First-principles data

Q: What does DFT-r2SCAN give for Ca2PdAs (Cmcm)?
A: The formation energy is -0.88 eV per atom.

Q: What does r2SCAN+U give for cobalt manganese oxide (Co3MnO4) (#31)?
A: The density is 5.04 g/cm³.

Task: estimate the r2SCAN+rVV10 result for the (101) surface of Fr2SrCdAt6 (P21/c).
Answer: surface energy 0.20 J/m²

Q: What does DFT-HSE06 give for Co4VO6(PO4) (#5)?
A: The mean altermagnetic splitting in HSE06 is 0.087 eV.

Q: What does DFT-r2SCAN give for the (10-17) surface of Fe-Ni-Ir compound Fe6NiIr3 (#160)?
A: The surface energy is 2.30 J/m².

Task: estimate the DFT-r2SCAN result for aluminum phosphide (Al9P) (#6) (without spin polarization).
Answer: density 2.63 g/cm³, cohesive energy 3.64 eV/atom and states at Fermi level 0.307 per eV per atom

Q: What does DFT-r2SCAN give for zinc molybdenum oxide (Zn3MoO5) (#12)?
A: The magnetic moment is 0.00 μB per atom.

Q: What does DFT-r2SCAN give for Cu3Zn2O5 (C2) (remark: the magnetic order is undecided)?
A: The magnetic moment is 0.10 μB per atom.

Task: estimate the DFT-r2SCAN result for Cs2O (P42/mnm).
Answer: magnetic moment 0.00 μB per atom

Task: estimate the DFT-r2SCAN result for strontium yttrium selenide (Sr2Y2Se5) (#58).
Answer: magnetic moment 0.00 μB per atom

Task: estimate the DFT-r2SCAN result for manganese chromium telluride (Mn2CrTe3) (#72).
Answer: volume 29.0 Å³ per atom

Q: What does r2SCAN+U give for Cu2Si2O7 (#146) (remark: the magnetic order is undecided)?
A: The magnetic moment is 0.18 μB per atom.

Q: What does DFT-r2SCAN give for tantalum arsenide (TaAs2) (#14)?
A: The calculated band gap is 0.00 eV.

Task: estimate the r2SCAN+U result for iron oxide (Fe11O16) (#166).
Answer: calculated band gap 0.00 eV

Task: estimate the DFT-r2SCAN result for the (10-3) surface of Sr8Ru4WTeO24 (#12) (remark: may be polar).
Answer: surface energy 0.96 J/m²

Task: estimate the DFT-r2SCAN result for the V-W-Fe-Ga compound V3WFe8Ga4 (#221).
Answer: calculated band gap 0.00 eV

Q: What does r2SCAN+rVV10 give for AlHTe (#4)?
A: The calculated least direct gap is 2.14 eV.

Task: estimate the DFT-r2SCAN result for iron aluminum germanide (Fe6AlGe) (#123).
Answer: formation energy -0.13 eV per atom

Q: What does r2SCAN+DMFT at 600 K with a fixed double counting give for the Co-Cu-Al compound Co2CuAl3 (#164) (double counting: fixed, bands: r2scan, kelvin: 600)?
A: The magnetic ions' share of the states at the poorer edge of the gap by DMFT, taken as 0 if there is no gap or a wide band sets it is 0.00 %.

Q: What does DFT-r2SCAN give for lithium silver fluoride (LiAgF6) (#148) (without spin polarization)?
A: The volume is 11.9 Å³ per atom.

Q: What does DFT-r2SCAN give for silver ruthenium oxide (Ag4RuO5) (#2)?
A: The calculated least direct gap is 0.40 eV.

Task: estimate the DFT-PBEsol result for the (11-23) surface of Cr6CN3 (#146) (without spin polarization).
Answer: surface energy 2.36 J/m²

Task: estimate the r2SCAN+U+rVV10 result for nickel manganese oxide (Ni2MnO6) (#162).
Answer: formation energy -1.02 eV per atom

Q: What does DFT-PBEsol give for titanium iron silicide (Ti2Fe3Si) (#194)?
A: The shear modulus is 116 GPa and the Young's modulus is 291 GPa.